Simulation summary

tantalum diboride (space group #191), tantalum-site rhenium | r2SCAN | partial charge on rhenium from Bader analysis 0.39 e | magnetic moment on the Re atom 0 μ_B | relaxation volume 0.8 Å³ | shortest Re-B interatomic distance 2.21 Å
amorphous Ga-Zn oxide (Ga:Zn = 5:1), O atom (bonded to 3 Ga; 3.56 Å from the defect) at an O vacancy holding one H (charge +1; as H on metal; the missing O was bonded to 3 Ga; nearest metals Ga at 1.9 Å, Ga at 2.0 Å, Ga at 2.3 Å, Ga at 3.4 Å and Ga at 3.4 Å) | r2SCAN (remark: not checked against measurements; a learned potential made the glass; without the cell's charged background, about 0.2 eV higher per unit of positive charge; with the core hole its sign may differ) | initial-state O 1s core-level shift (CLS) from the mean O binding energy in the defect-free film -0.49 eV | initial-state O 1s core-level shift (CLS) from the same atom's binding energy in the pristine structure 0.09 eV
HF-mediated Si–O bond scission in the SiO2 model cluster Si(OH)2F-OSi(OH)3 in water, 1 M etchant, 4 more waters treated explicitly, associative channel | LC-ωPBE-D3(BJ)/SMD//B3LYP-D4 (remark: this method missed its lab check) | G(product complex) − G(separated reactants) at 25 °C 17.5 kJ mol⁻¹
Be-Sn co-doped wurtzite AlN with 8.33% Be and 8.33% Sn on the cation sites, cell relaxed to zero stress, single Al40Be4Sn4N48 SQS, all units switched together via the layered hexagonal phase | HSE06 on r²SCAN+rVV10 geometries | computed band gap (at the transition state) 3.38 eV
HCOOH/monolayer WS2, freestanding, coverage 0.72 × 10¹⁴ cm⁻², molecular state | ωB97M-V//r²SCAN+rVV10 (remark: not checked against measurements) | E_ads (negative for stable adsorption) -0.25 eV
hafnium silicate (space group #141), silicon-site iridium | DD-RSH-CAM (remark: spin-orbit coupling matters here, and is left out; less sure for a partly filled d or f shell) | trap level Et − Ev (2+/+) 2.08 eV | trap depth Ec − Et (2+/+) 6.81 eV | trap level Et − Ev (+/0) 2.99 eV | trap depth Ec − Et (+/0) 5.90 eV | trap level Et − Ev (0/−) 4.78 eV | trap depth Ec − Et (0/−) 4.11 eV
rearranged form of amorphous Si3N4 with NH2 and NH, one impact of a neutral 50 eV Ar atom, incident at 55° from the normal, on a line that passes 1.34 Å from H 2.4 Å below the top and 1.36 Å from N 3.0 Å below the top, slab at 0 K, depths below the host's highest atom, negative above it | r²SCAN molecular dynamics (remark: one trajectory, not a mean; a learned potential made the glass) | kinetic energy of the substrate at t = 26.6 fs 3.81 eV | kinetic energy of the substrate at t = 31.4 fs 5.85 eV | kinetic energy of the substrate at t = 43.6 fs 7.46 eV | kinetic energy of the substrate at t = 48.8 fs 14.99 eV | kinetic energy of the substrate at t = 83.6 fs 13.91 eV | kinetic energy of the substrate at t = 117.3 fs 14.50 eV
tetragonal (P42/nmc) Hf0.5Zr0.5O2 with Ta on 12.5% of the cation sites and N on 6.25% of the anion sites, stress-free, one quasi-random Hf14Zr14Ta4O60N4 cell | r²SCAN+rVV10 (remark: not checked against measurements) | short lattice constant of the pseudocubic cell 5.050 Å | pseudocubic lattice parameter bpc, with apc ≤ bpc ≤ cpc 5.075 Å | longest cell edge in the pseudocubic setting 5.200 Å
the reaction Ir(CH2CHCHCH2)(Cp)* → Ir(Cp)* + CH2CHCHCH2* on Ir(211) precovered with 5.5 H per nm², 1.82 nm² cell | harmonic transition-state theory on RPBE//rev-vdW-DF2 (remark: may be too fast, as any rise to the separated fragments isn't counted) | log10 of the forward rate constant in s⁻¹ at 200 °C 11.4 | log10 of the forward rate constant in s⁻¹ at 300 °C 11.7 | log10 of the forward rate constant in s⁻¹ at 400 °C 12.0 | log10 of the unblocked reaction probability per gas-surface encounter at 300 °C (no blocking by the layer) 0.0
beta-gallium oxide (space group #12), fluorine–lithium defect pair (F_{O}–Li_{Ga}), charge +1, spin 1, on the Ga site with 4 O at a mean 1.84 Å and the O site with 3 Ga at a mean 1.91 Å, about Cs symmetry, nucleus: Ga with 4 O at 1.83 to 1.86 Å, 3.27 Å from the atom with the most spin | PBEsol on HSE06 geometries | Voronoi spin population of the atom -0.002 electrons
Nb_Ta defect 4.2 Å beneath the Si-terminated (10-12) surface of TaSi2 | rev-vdW-DF2 (remark: this method missed its lab check on pure metals) | E_f(Nb_Ta) with respect to solid Nb and Ta -0.23 eV
the gas-phase protolysis SnCl4 + CH3C(O)OH → Sn(CH3C(O)O)Cl3 + HCl | transition-state theory with Eckart tunneling on ωB97M-V//ωB97X-D3(BJ) (remark: this method missed its lab check on rates) | log10(k∞/cm³ molecule⁻¹ s⁻¹) at 100 °C -20.1 | log10(k∞/cm³ molecule⁻¹ s⁻¹) at 200 °C -18.9 | log10(k∞/cm³ molecule⁻¹ s⁻¹) at 300 °C -18.1 | log10(k∞/cm³ molecule⁻¹ s⁻¹) at 400 °C -17.5
initially bare Ag(111), after adsorbing 4.6 O per nm², reaction O(g) → O(surface), 0.86 nm² cell | r²SCAN+rVV10 (remark: this method missed its lab check; a rebuilt layer, which a real surface needn't reach) | average reaction energy from zero to this coverage -3.42 eV
reactant-side complex (gas-phase protolysis, VCl4 + H2O2 → V(OOH)Cl3 + HCl), spin-1/2 state | ωB97M-V//ωB97X-D3(BJ) (remark: not checked against measurements) | H(298 K) − ΣH(free reactants, 298 K) -34.3 kJ mol⁻¹
silicon, germanium–iron defect pair (Ge_{Si}–Fe_{i}), total magnetic moment 3 μB for q = +1 and 2 μB for q = 0 | HISS (remark: the pair isn't bound at some charges; such values missed their lab check) | photon energy of vertical emission on electron capture at charge +1, if radiative 0.12 eV | optical ionization energy (vertical) for electron detrapping from charge 0 0.36 eV | Eem for hole capture at q = 0 (vertical, if radiative) 1.06 eV | vertical valence-band-to-defect transition energy, initial charge +1 1.30 eV
Ge(100)-(2×1), with one SH and one H on each dimer, and every SH on the same side of the row, etch step (*Ge)2(*GeH)Ge(SH) + HF(g) + H2O(g) → (*Ge)2(*GeH)GeF + H2O(g) + H2S(g) (HF replacing SH, with H2O as the proton's relay), at a site where one Ge atom starts bonded to S at 2.26, Ge at 2.45, Ge at 2.46, Ge at 2.50 Å, 1.28 nm² cell | ωB97M-V//r²SCAN+rVV10 with a CCSD(T) cluster correction (remark: not checked against measurements) | E_ads of both molecules together before reaction (negative if bound) -1.01 eV | reaction energy ΔE = E(separated products) − E(separated reactants) 0.29 eV | reaction energy from the separated reactants to the adsorbed products, before desorption 0.11 eV | total desorption energy of both gaseous products 0.18 eV
P at the Σ9 (114)[1-10] symmetric tilt grain boundary in fcc Cu, substituting on the most open Cu site, one solute atom per 1.08 nm² | r2SCAN (remark: this method missed its lab check) | dopant or impurity segregation energy, bulk Cu substitutional site as zero (negative if trapped) 0.17 eV
zinc-blende AlP (space group F-43m), interstitial Pd | HSE06 | Pd–P nearest-neighbour bond length for charge +1 2.41 Å
gaseous Fe(CO)4(SMe2), name: tetracarbonyl(dimethyl sulfide)iron | G0W0@ωB97X-D3(BJ)//ωB97X-D3(BJ) (remark: not checked against measurements) | EB of occupied level 1 (numbered from the HOMO, degenerate levels grouped) 7.5 eV | EB of occupied level 2 (numbered from the HOMO, degenerate levels grouped) 8.7 eV | EB of occupied level 3 (numbered from the HOMO, degenerate levels grouped) 8.8 eV | EB of occupied level 4 (numbered from the HOMO, degenerate levels grouped) 10.3 eV | EB of occupied level 5 (numbered from the HOMO, degenerate levels grouped) 12.6 eV | EB of occupied level 6 (numbered from the HOMO, degenerate levels grouped) 13.8 eV
monoclinic (P21/c) ZrO2 with Na on 6.25% of the cation sites and compensating vacancies on 4.69% of the O sites, stress-free, one quasi-random Zr30Na2O61 cell | r²SCAN+rVV10 (remark: not checked against measurements) | short lattice constant of the pseudocubic cell 5.151 Å | pseudocubic lattice parameter bpc, with apc ≤ bpc ≤ cpc 5.211 Å | longest cell edge in the pseudocubic setting 5.324 Å
clean InP(110) surface, surface In atom (bonded to 3 P, and to F of the adsorbate; 0.3 Å below the adsorbate-free surface's top heavy atom) beside the adsorbed product of the step WF6 → WF5* + F*, surface coverage 0.68 nm⁻² | r²SCAN+rVV10 (remark: the product may have lower forms) | d_min(In–P) 2.51 Å | longest In–P bond length 2.74 Å | r(In_surf–F_ads) 1.97 Å
N on O's site near the interface of amorphous SiO2 on amorphous InGaZnO4, 1.1 Å into the amorphous InGaZnO4 from interface 2 | r2SCAN (remark: one site in one model; shallow levels aren't counted; a charge that is stable in HSE06 wasn't tried in r2SCAN) | stable defect charge at EF − EV = 0, with EV that of a-InGaZnO4 0.00 e | q(EF = E_CBM), a-InGaZnO4 -1 e
HfO2(-111) (monoclinic, fluorinated, 18.3 F/nm²), one impact of a neutral 25 eV He atom, along the normal, straight-in line passing 1.14 Å from F (z = +1.0 Å) and 1.30 Å from Hf (z = −0.5 Å), z from the top, slab at 0 K, when the projectile feels its largest force | PBEsol on r²SCAN geometries (remark: not checked against measurements; one trajectory, not a mean) | potential energy V (zero for the slab at rest with the projectile far away) 16.03 eV
niobium carbide (space group #225), interstitial oxygen, most stable configuration, O chemical potential from H2O (reactant) and H2 (product) | RPBE on rescaled r²SCAN geometries (remark: not checked against measurements; the defect's cell may have distorted, which slightly raises its energy) | solution energy without ZPE correction 4.19 eV | solution energy including r2SCAN zero-point energy 3.95 eV